compound  space group  system  experiment  theory  remark  result
CsHg2GaSe4  I222  (001) surface, 9.1 Å film  -  DFT (r2SCAN)  -  surface energy 0.14 J/m²
ScAu4  I4/m  -  -  DFT (r2SCAN)  -  lattice constant a 6.611 Å; lattice constant c 4.053 Å; density 15.62 g/cm³; mean distance to the nearest neighbour 2.886 Å; shortest distance between two atoms 2.882 Å
chalcopyrite AgInS2  I-42d  -  a = 5.836, c = 11.179 Å (chalcopyrite)  hybrid DFT (HSE06)  -  lattice constant a 5.915 Å; lattice constant c 11.35 Å
ScTeI  P3m1  2D sheet, 1L nanosheet  -  rVV10  doubtful  ionization potential 5.22 eV